Cd2ZnS2Te (#156); hybrid DFT (HSE06); elastic constant C13 35.65 GPa; elastic constant C33 100.5 GPa; elastic constant C44 17.22 GPa; Poisson's ratio (Hill average) 0.335; longitudinal speed of sound in a polycrystal 3.953 km/s; transverse speed of sound in a polycrystal 1.967 km/s
francium scandium oxide (FrScO2) (#122); DFT (r2SCAN); elastic constant C13 41.08 GPa; elastic constant C33 59.03 GPa; elastic constant C44 10.82 GPa; Poisson's ratio (Hill average) 0.365; longitudinal speed of sound in a polycrystal 3.499 km/s; transverse speed of sound in a polycrystal 1.614 km/s
MgGeSe2 (#164); DFT-PBEsol; elastic constant C13 40.41 GPa; elastic constant C33 121.5 GPa; elastic constant C44 43.61 GPa; Poisson's ratio (Hill average) 0.260; longitudinal speed of sound in a polycrystal 4.803 km/s; transverse speed of sound in a polycrystal 2.734 km/s
potassium magnesium tin telluride (K2MgSnTe4) (#121); DFT-PBEsol; elastic constant C13 8.90 GPa; elastic constant C33 50.75 GPa; elastic constant C44 9.87 GPa; Poisson's ratio (Hill average) 0.252; longitudinal speed of sound in a polycrystal 2.729 km/s; transverse speed of sound in a polycrystal 1.570 km/s
intermetallic RhPt2 (#164); DFT-PBEsol; elastic constant C13 209.4 GPa; elastic constant C33 454.0 GPa; elastic constant C44 101.3 GPa; Poisson's ratio (Hill average) 0.342; longitudinal speed of sound in a polycrystal 4.781 km/s; transverse speed of sound in a polycrystal 2.344 km/s
intermetallic Ba2MgCu (#160); DFT-PBEsol; elastic constant C13 7.42 GPa; elastic constant C33 16.26 GPa; elastic constant C44 5.63 GPa; Drude plasma energy (mean over directions) 3.161 eV; Drude plasma energy (in the basal plane) 3.435 eV; Drude plasma energy (along c) 2.526 eV
V4SnN2Se (#187); DFT-PBEsol; elastic constant C13 115.6 GPa; elastic constant C33 302.6 GPa; elastic constant C44 69.43 GPa; largest spin moment on one atom 0.364 μB; Poisson's ratio (Hill average) 0.360; longitudinal speed of sound in a polycrystal 5.608 km/s
ordered Sr0.75Ba0.25S (#123); DFT-PBEsol; elastic constant C13 18.28 GPa; elastic constant C33 116.8 GPa; elastic constant C44 23.31 GPa; Poisson's ratio (Hill average) 0.244; longitudinal speed of sound in a polycrystal 4.878 km/s; transverse speed of sound in a polycrystal 2.838 km/s
BeMg3TeS3 (R3m); GAM; elastic constant C13 32.02 GPa; elastic constant C33 99.49 GPa; elastic constant C44 22.28 GPa; Poisson's ratio (Hill average) 0.294; longitudinal speed of sound in a polycrystal 5.632 km/s; transverse speed of sound in a polycrystal 3.044 km/s
CdZn4Te5 (R3m); DFT-PBEsol; elastic constant C13 29.07 GPa; elastic constant C33 89.08 GPa; elastic constant C44 18.47 GPa; Poisson's ratio (Hill average) 0.306; longitudinal speed of sound in a polycrystal 3.634 km/s; transverse speed of sound in a polycrystal 1.920 km/s
intermetallic ZrCuAl2 (#123); DFT-PBEsol; elastic constant C13 79.17 GPa; elastic constant C33 198.0 GPa; elastic constant C44 96.10 GPa; Poisson's ratio (Hill average) 0.235; longitudinal speed of sound in a polycrystal 6.404 km/s; transverse speed of sound in a polycrystal 3.771 km/s
calcium magnesium selenide (Ca2MgSe3) (#164); vdW-DF3-opt2; elastic constant C13 34.36 GPa; elastic constant C33 97.92 GPa; elastic constant C44 40.05 GPa; Poisson's ratio (Hill average) 0.236; longitudinal speed of sound in a polycrystal 5.082 km/s; transverse speed of sound in a polycrystal 2.987 km/s
strontium silver selenide (SrAg2Se2) (#164); DFT-PBEsol; elastic constant C13 39.47 GPa; elastic constant C33 86.27 GPa; elastic constant C44 10.12 GPa; Poisson's ratio (Hill average) 0.364; longitudinal speed of sound in a polycrystal 3.519 km/s; transverse speed of sound in a polycrystal 1.628 km/s
intermetallic BaCuBi (#187); DFT (LDA); elastic constant C13 22.71 GPa; elastic constant C33 75.54 GPa; elastic constant C44 25.98 GPa; Poisson's ratio (Hill average) 0.261; longitudinal speed of sound in a polycrystal 3.320 km/s; transverse speed of sound in a polycrystal 1.889 km/s
intermetallic MgZr2Au (#99); DFT-PBEsol; elastic constant C13 76.71 GPa; elastic constant C33 118.6 GPa; elastic constant C44 59.26 GPa; Drude plasma energy (mean over directions) 3.911 eV; Drude plasma energy (in the basal plane) 3.874 eV; Drude plasma energy (along c) 3.984 eV
intermetallic MgMoIr2 (#123); DFT-PBEsol; elastic constant C13 153.7 GPa; elastic constant C33 251.4 GPa; elastic constant C44 148.4 GPa; Drude plasma energy (mean over directions) 6.731 eV; Drude plasma energy (in the basal plane) 6.653 eV; Drude plasma energy (along c) 6.885 eV
SrMgNBr (#166); DFT-PBEsol; elastic constant C13 29.40 GPa; elastic constant C33 119.4 GPa; elastic constant C44 24.60 GPa; Poisson's ratio (Hill average) 0.275; longitudinal speed of sound in a polycrystal 4.842 km/s; transverse speed of sound in a polycrystal 2.698 km/s
sodium indium sulfide (NaInS2) (#160); DFT-PBEsol; elastic constant C13 20.92 GPa; elastic constant C33 94.36 GPa; elastic constant C44 12.38 GPa; Poisson's ratio (Hill average) 0.303; longitudinal speed of sound in a polycrystal 4.522 km/s; transverse speed of sound in a polycrystal 2.402 km/s
MgBeSn2As4 (I-4); DFT-PBEsol; elastic constant C13 44.92 GPa; elastic constant C33 91.67 GPa; elastic constant C44 38.19 GPa; Poisson's ratio (Hill average) 0.285; longitudinal speed of sound in a polycrystal 4.497 km/s; transverse speed of sound in a polycrystal 2.466 km/s
Pb2TeCl2 (#166); vdW-DF3-opt2; elastic constant C13 17.17 GPa; elastic constant C33 22.60 GPa; elastic constant C44 13.40 GPa; Poisson's ratio (Hill average) 0.288
Ni8LiCu3 (P-3m1); DFT-PBEsol; elastic constant C13 98.44 GPa; elastic constant C33 344.7 GPa; elastic constant C44 64.98 GPa; highest zone-centre vibration of the computed cell 474.6 cm⁻¹; largest spin moment on one atom 0.436 μB; energy of mixing from Ni2Cu and Ni2Li in the P-3m1 structure -16.05 meV/atom
intermetallic CoPt3Ni4 (#123); DFT (r2SCAN); elastic constant C13 199.8 GPa; elastic constant C33 265.3 GPa; elastic constant C44 137.2 GPa; largest spin moment on one atom 2.077 μB; Poisson's ratio (Hill average) 0.328; longitudinal speed of sound in a polycrystal 4.903 km/s
Be3Zn3Se5Te (#156); DFT-PBEsol; elastic constant C13 35.47 GPa; elastic constant C33 150.6 GPa; elastic constant C44 27.73 GPa; Poisson's ratio (Hill average) 0.281; longitudinal speed of sound in a polycrystal 4.715 km/s; transverse speed of sound in a polycrystal 2.600 km/s
intermetallic MoRuNi2 (#139); DFT-PBEsol; elastic constant C13 209.9 GPa; elastic constant C33 378.1 GPa; elastic constant C44 167.8 GPa; Drude plasma energy (mean over directions) 5.160 eV; Drude plasma energy (in the basal plane) 5.251 eV; Drude plasma energy (along c) 4.974 eV